Task: estimate the r²SCAN+rVV10 result for the band of the O-H stretch of weakly hydrogen-bonded OH bonded to Si (one mode per cell) at the reacting site after the step O-H* + HfCl4 → O-HfCl3* + HCl on OH–Si(111) with one OH on every atop site (1.2 nm² per periodic cell) (remark: an idealized termination; the product may have lower forms).
Answer: harmonic frequency 3603 1/cm and harmonic wavenumber after deuteration (H → D) 2625 1/cm

Task: estimate the LAK on r²SCAN geometries result for carbon-doped GaSb (F-43m) with a dopant concentration of 2.7×10²⁰ atoms/cm³ (1.56% of the antimony replaced) (ordered neutral dopants, r2SCAN+rVV10 lattice parameters of the pristine host, spin-orbit coupling neglected) (remark: the same calculation in HSE06 missed its lab check).
Answer: energy upshift ΔE of the fundamental absorption edge 0.194 eV, hole Drude effective mass 0.318 m_0 and unscreened Drude plasma energy 1.09 eV